Simulation summary

Formula  Method  Remark  Valence offset (film less substrate) [eV]  Conduction offset (film less substrate) [eV]
P4/nmm PbClF(001) on P4/nmm LaSF(001)  r²SCAN+rVV10 with HSE06 band edges  -  -1.06  0.872
CaF2(111)/ZrCl2(0001) interface  r²SCAN+rVV10 with HSE06 band edges  -  -4.95  3.18
Pnma LaCrO3(110) on P63/mmc WSe2(0001)  r²SCAN+rVV10 with HSE06 band edges  -  -0.865  2.13
BAs(110)/Si(111) interface  r²SCAN+rVV10 with HSE06 band edges  -  -0.153  0.486
Fm-3m RbF(100) on Cmcm Ta3N5(001)  r²SCAN+rVV10 with HSE06 band edges  -  -4.08  1.43
LuPO4(110)/SnO2(101) interface  r²SCAN+rVV10 with HSE06 band edges  -  -0.519  4.92
SnO2(100)/Ta2O5(110) interface, lattice match 2  r²SCAN+rVV10 with HSE06 band edges  -  -1.08  -2.92
P21/m V2O5(001) on I41/amd GdVO4(100)  r²SCAN+rVV10 with HSE06 band edges  4f levels left out  -1.59  -3.21
P63/mmc MoS2(0001) on R-3m B6As(01-12)  r²SCAN+rVV10 with HSE06 band edges  -  1.64  -0.305
GaSb(110)/ZnSnSb2(110) interface  r²SCAN+rVV10 with HSE06 band edges  -  -0.0591  0.193
ZnTe(110)/La2O2Te(103) interface, lattice match 2  r²SCAN+rVV10 with HSE06 band edges  -  0.465  -0.118
F-43m CuI(111)A on R3m MoS2(0001)  r²SCAN+rVV10 with HSE06 band edges  -  0.497  1.64
MgAl2O4(110)/RbNdO2(10-14) interface  r²SCAN+rVV10 with HSE06 band edges  4f levels left out  -1.10  1.38
LiBr(100)/Si3Ge(110) [diamond structure (100)] interface  r²SCAN+rVV10 with HSE06 band edges  -  -1.94  3.37
NaCl(110)/La3TaO7(001) interface, lattice match 2  r²SCAN+rVV10 with HSE06 band edges  -  -0.267  1.49
AlN(10-10)/PbTe(100) interface  r²SCAN+rVV10 with HSE06 band edges  -  -1.97  3.29
BeTe(110)/Mg3NF3(100) interface  r²SCAN+rVV10 with HSE06 band edges  -  2.10  -1.00
GaAs(110)/Bi2Al4O9(010) interface  r²SCAN+rVV10 with HSE06 band edges  -  2.59  0.0360
LiOH(001)/Sr4As2O(001) interface  r²SCAN+rVV10 with HSE06 band edges  -  -4.14  0.302
CaS(100)/MnTe(10-12) interface  r²SCAN+rVV10 with HSE06 band edges  -  -1.88  0.455
InAs(110)/Bi2O2Se(103) interface  r²SCAN+rVV10 with HSE06 band edges  -  0.718  0.0607
Pm-3m ScF3(110) on I-4 BAsO4(100)  r²SCAN+rVV10 with HSE06 band edges  -  -0.760  1.29
GaP(110)/Nb2O5(100) interface  r²SCAN+rVV10 with HSE06 band edges  -  2.58  0.684
BeO(10-10)/RbTmS2(10-14) interface  r²SCAN+rVV10 with HSE06 band edges  4f levels left out  -2.45  3.96
rhombohedral Al2O3(0001)/Sr3V2O8(0001) interface  r²SCAN+rVV10 with HSE06 band edges  -  -0.336  2.63
CdCl2(0001)/YOF(0001) interface  r²SCAN+rVV10 with HSE06 band edges  -  -1.71  -3.51
hexagonal CdS(11-20)/Na2Te(110) interface  r²SCAN+rVV10 with HSE06 band edges  -  -0.499  -1.03
P-3m1 Mg3Sb2(10-11) on Pnma SnSe(100)  r²SCAN+rVV10 with HSE06 band edges  -  0.891  0.426
tetragonal ZrO2(100)/Lu2O3(110) interface  r²SCAN+rVV10 with HSE06 band edges  -  -0.174  -0.198
CaSe(100)/cubic CuI(100) interface  r²SCAN+rVV10 with HSE06 band edges  -  -0.612  -0.322
LiCl(100)/CuGaS2(101) interface, lattice match 2  r²SCAN+rVV10 with HSE06 band edges  -  -2.79  2.92
V2Se9(110)/AlInN2(100) [wurtzite (11-20)] interface  r²SCAN+rVV10 with HSE06 band edges  -  0.800  -0.181